Computed values

| formula | symmetry | case | functional | remark | ¹⁷O principal hyperfine coupling constant (smallest in magnitude) [MHz] | principal component of A(¹⁷O) with the second-largest magnitude [MHz] | ¹⁷O principal hyperfine coupling constant (largest in magnitude) [MHz] | A_iso^core(¹⁷O) [MHz] |
|---|---|---|---|---|---|---|---|---|
| HfO2 | No. 29 | Sc incorporated on the Hf sublattice adjacent to the H interstitial, charge -1, spin 1/2, about C1 symmetry, nucleus: O with 1 H at 1.03 Å, 1 Sc at 2.14 Å and 2 Hf at 2.18 to 2.30 Å, 1.03 Å from the atom with the most spin | HSE06 | this charge is never the stable one; the electron may be partly the host's own | -79.8 | -80.2 | -127 | 11.6 |
| alpha-Al2O3 | - | Zn incorporated on the Al sublattice adjacent to an Al-site vacancy, charge -1, spin 3/2, about C1 symmetry, nucleus: O with 3 Al at 1.87 to 1.93 Å, 3.26 Å from the atom with the most spin | HSE06 | the ground state is unsure | 24.1 | 24.2 | -97.7 | 34.0 |
| monoclinic ZrO2 | - | Ge incorporated on the Zr sublattice adjacent to La incorporated on the Zr sublattice, charge 0, spin 1/2, about C1 symmetry, nucleus: O with 3 Zr at 2.13 to 2.18 Å and 1 O at 2.15 Å, with the most spin | HSE06 | a lower, rearranged state exists | 23.2 | 23.4 | -247 | 77.6 |
| HfZrO4 | No. 7 | F incorporated on the O sublattice adjacent to Sr incorporated on the Hf sublattice, polar orthorhombic phase, Hf and Zr in alternate (001) planes, charge 0, spin 1/2, on the O site with 2 Hf and 1 Zr at a mean 2.11 Å, about C1 symmetry, nucleus: O with 2 Hf at 2.05 to 2.13 Å and 1 Zr at 2.17 Å, 2.71 Å from the atom with the most spin | HSE06 | this charge is never the stable one; the defect's images may have set the spin's place | 0.10 | 0.26 | -15.3 | 4.26 |